Computed values

one adsorbed Pt atom on an Ru(10-10) substrate
functional: RPBE
remark: the same calculation in r2SCAN+rVV10 missed its lab check on metal adatoms; the program warned about an electronic state; the slab's magnetism may be an artefact
energy of adsorption from the free atom (negative for stable adsorption): -5.190 eV

Mn monomer on bare InAs(110)
functional: rev-vdW-DF2
remark: the same calculation in r2SCAN+rVV10 missed its lab check on metal adatoms; the adatom is metastable, as it's lower once it enters or rearranges the surface
energy of adsorption from the free atom (negative for stable adsorption): -2.244 eV

a single Zr adatom on Al(100)
functional: RPBE
remark: the same calculation in r2SCAN+rVV10 missed its lab check on metal adatoms
energy of adsorption from the free atom (negative for stable adsorption): -4.530 eV

one adsorbed Fe atom on an Cu(110) substrate
functional: r²SCAN+rVV10
remark: this method missed its lab check on metal adatoms; the adatom is metastable, as it's lower once it enters or rearranges the surface
energy of adsorption from the free atom (negative for stable adsorption): -3.678 eV

one Ti adatom on the Mo(110) surface biaxially compressed by 1.5%
functional: DFT (PBEsol)
remark: the same calculation in r2SCAN+rVV10 missed its lab check on metal adatoms
energy of adsorption from the free atom (negative for stable adsorption): -5.627 eV

isolated Ti adatom on clean β-Mo2N(001)
functional: rev-vdW-DF2
remark: the same calculation in r2SCAN+rVV10 missed its lab check on metal adatoms
energy of adsorption from the free atom (negative for stable adsorption): -4.744 eV

Sn monomer on bare TiC(100)
functional: r²SCAN+rVV10
remark: this method missed its lab check on metal adatoms
energy of adsorption from the free atom (negative for stable adsorption): -2.876 eV

single Fe adatom on fully H-passivated 4H-SiC(0001), one H on every outermost Si atom
functional: rev-vdW-DF2
remark: the same calculation in r2SCAN+rVV10 missed its lab check on metal adatoms
energy of adsorption from the free atom (negative for stable adsorption): -2.072 eV

a single Zr adatom on Ag(111)
functional: DFT (PBEsol)
remark: the same calculation in r2SCAN+rVV10 missed its lab check on metal adatoms
energy of adsorption from the free atom (negative for stable adsorption): -3.670 eV

Au monomer on bare GaAs(110)
functional: r²SCAN+rVV10
remark: this method missed its lab check on metal adatoms
energy of adsorption from the free atom (negative for stable adsorption): -2.468 eV

one adsorbed Hf atom on an Nb(110) substrate
functional: r²SCAN+rVV10
remark: this method missed its lab check on metal adatoms
energy of adsorption from the free atom (negative for stable adsorption): -5.622 eV

one Cu adatom on monolayer WSe2 stretched biaxially by 1.5%
functional: DFT (PBEsol)
remark: the same calculation in r2SCAN+rVV10 missed its lab check on metal adatoms
energy of adsorption from the free atom (negative for stable adsorption): -1.425 eV